First-principles data

Q: What does HSE06+D3(BJ) give for Cs2SiF6 in Fm-3m?
A: The computed largest energy gap near the Fermi level is 9.331 eV and the computed HOMO-LUMO energy gap ΔEHL is 9.331 eV.